Computed values

When a defect pair of S on the O site and S on the O site in m-hafnium dioxide (net charge 0, at the O lattice position having 3 Hf atoms 2.04 to 2.14 Å away) is calculated with DFT-r2SCAN, the net atomic charge from Bader analysis for one Hf atom 1.9 Å from the center of the defect is 2.44 e, the net atomic charge from Bader analysis for one O atom 2.4 Å from the center of the defect is -1.29 e, the net atomic charge from Bader analysis for one O atom 2.6 Å from the center of the defect is -1.34 e, the net atomic charge from Bader analysis for one Hf atom 2.7 Å from the center of the defect is 2.56 e, the net atomic charge from Bader analysis for one Hf atom 2.8 Å from the center of the defect is 2.58 e and the net atomic charge from Bader analysis for one O atom 3.0 Å from the center of the defect is -1.35 e.